ErMg (100) [Pm3̄m]/LaCuO₂ (011̄2) [R3̄m] stack; r2SCAN+rVV10 (remark: this method failed a lab check: work of separation); work of interfacial separation: 1.68 J/m^2
Im-3 IrP3(100) on Fm-3m LaN(100); r2SCAN+rVV10 with HSE06 band edges; hole barrier from IrP₃ into LaN: 1.05 eV; electron barrier from LaN into IrP₃: 1.10 eV
L12 Cu₃Al(1 1 0); r²SCAN; workfunction: 4.57 eV
Pm-3m ZrRu(110) on I41/a SrWO4(001); r2SCAN+rVV10 (remark: this method failed a lab check: work of separation); work of interfacial separation: 1.44 J/m^2